## amorphous Si2N2O, reaction Si-N + CH3OH → Si-OCH3 + H-N of one molecule with one Si-N bond, mean over 3 typical bonds
rev-vdW-DF2 on r2SCAN+rVV10 geometries results
remark: the same calculation in r2SCAN+rVV10 missed its lab check on reaction energies; a learned potential made the glass; at some sites the attacked bond doesn't fully break
reaction energy (from the free gas and the empty glass, negative if favourable): 2.17 eV

## In-Ga-Zn oxide (amorphous, 3:2:1 metal atomic ratio), O atom (bonded to 3 In at 2.08 to 2.27 Å), sample 7, generated by quenching, no defect introduced
r2SCAN with semicore states results
remark: such values missed their lab check; a learned potential made the glass
quadrupole coupling C_Q of ¹⁷O: 4.12 MHz

## zinc-blende gallium(III) arsenide (space group F-43m), Pd at the Ga position, charge -1, spin 1, about C3v symmetry, nucleus: As with 3 Ga at 2.42 to 2.45 Å and 1 Pd at 2.44 Å, 2.44 Å from the atom with the most spin, mean of 3 alike
HSE06 results
remark: the ground state is unsure; sensitive to the k-mesh
quadrupole coupling eQVzz/h of ⁷⁵As: -19.9 MHz
field-gradient asymmetry η: 0.41
net spin on the atom (in its Voronoi cell): 0.223 electrons
net s spin on the atom (in its PAW sphere): 0.014 electrons
net p spin on the atom (in its PAW sphere): 0.106 electrons
net d spin on the atom (in its PAW sphere): 0.001 electrons

## clean Ru(0001), N atom (bonded to C and W, and to 2 Ru of the surface) of intact adsorbed W(NtBu)2(NMe2)2, surface coverage 0.63 nm⁻²
RPBE ΔSCF on r2SCAN+rVV10 geometries results
remark: not checked against measurements; partly dissociated, with a bond stretched by over 18%; at best metastable, as a reacted form is lower
core-level N 1s binding-energy shift (relative to N bonded to C and W in gaseous W(NtBu)2(NMe2)2, after adding the adsorbate-free surface's work function): 0.07 eV

## clean W(110), band of the symmetric W-C stretch of C bonded to Mo, O and three W (mixed with the skeletal bend at C bonded to Mo, O and three W; the lower in wavenumber of 2 such; one mode per cell) at the reacting site after the step Mo(CO)6 → Mo(CO)5* + CO*, 1.1 nm² surface cell
PBEsol results
remark: the product may have lower forms
mean length of the stretching bonds: 2.204 Å

## the reaction HCOOH* → HCO* + OH* on Mo(321) precovered with 10.8 F per nm², 1.11 nm² cell
optB88-vdW//rev-vdW-DF2 results
remark: the same calculation in rev-vdW-DF2 missed its lab check on clean surfaces' barriers; any barrier to entering the layer is left out
energy of the transition state relative to the gas-phase reactant: -0.22 eV

## interstitial hydrogen near the interface between amorphous Al2O3 and monolayer WSe2, 0.4 Å into monolayer WSe2 from interface 2, bonded to 1 O in charge state +1 and to 2 Al in charge state -1
HSE06+D3(BJ) results
remark: one site in one model; one charge is only metastable; its depth differs with its charge; this method missed its lab check
transition level above valence band of monolayer WSe2 (+1/0): 2.54 eV
transition level below conduction band of monolayer WSe2 (+1/0): -0.79 eV
transition level above valence band of amorphous Al2O3 (+1/0): 4.74 eV
transition level below conduction band of amorphous Al2O3 (+1/0): 0.70 eV

## rutile SnO2 (space group P42/mnm), P on O's site, with the pure elements as reservoirs
rev-vdW-DF2 with HSE06 band edges results
remark: an unsure finite-size correction; not checked against measurements
formation energy with Fermi level in mid gap: 1.89 eV
most stable charge with Fermi level in mid gap: 5 e

## CH2 on Ir(111) with 2.9 preadsorbed CH2CHCH2 per nm², supercell area of 1.03 nm²
RPBE//rev-vdW-DF2 results
remark: the same calculation in rev-vdW-DF2 missed its lab check on clean surfaces
formation energy (against CH4(g) and H2(g)): 1.37 eV

## the reaction Ru(EtCp)* + H* → Ru* + EtCpH* on Al/Ru-terminated RuAl(110), EtCpH: 1-ethylcyclopentadiene
optB88-vdW//rev-vdW-DF2 results
remark: this method puts whole depositions too far uphill
reaction energy (each species adsorbed separately): 1.35 eV

## zinc-blende indium(III) arsenide (space group F-43m), Pb at the In position, q = +1, no scattering by free electrons or holes
HSE06 (partly with r2SCAN force constants) + T-matrix and Boltzmann transport results
remark: the same calculation in r2SCAN missed its lab check on dopants that give free carriers; the defect's scattering is probably a little low
lattice thermal conductivity at 300 K (1e17 defects/cm³): 27.2 W/(m K)
lattice thermal conductivity at 300 K (1e18 defects/cm³): 27.1 W/(m K)
lattice thermal conductivity at 300 K (1e19 defects/cm³): 25.5 W/(m K)
lattice thermal conductivity at 300 K (1e20 defects/cm³): 18.8 W/(m K)
lattice thermal conductivity at 300 K (1e21 defects/cm³): 9.31 W/(m K)

## aluminum (space group Fm-3m), atomic carbon adsorbed on the (111) surface, C adsorption midway between close-packed steps (type B, triangular microfacet), 4-fold coordinated by terrace Al, C–C spacing 8.5 Å in the step direction, unreconstructed vicinal (332) with 13.1 Å terraces
PBEsol results
height above the unrelaxed terrace: 0.57 Å
shortest C-Al distance: 1.89 Å